First-principles data

PET-OMat-S (machine-learned potential) run on CaNi4Sn2 (I4/mcm, #140), Fe-on-Ni substitution, 1 in every 16 substituted finished: substitutional energy = 0.71 eV
DFT-PBEsol run on Ga2InN6Y3 (Amm2, #38) finished: atomic volume = 14.7 Å3/atom
DFT-PBEsol run on ScSe7Y4 (Cm, #8), neutral Se vacancy defect (site 4 of 7), vs. pure elements, 36 atoms/cell finished: E_f = 4.05 eV
PBEsol+SOC run on Al9MoNb2 (C2/m, #12) finished: N(E) within ~0.4 eV of EF = 0.266 states/eV per atom, largest atomic spin magnetic moment = 0.358 μ_B, maximum absolute local orbital moment = 0.000 μ_B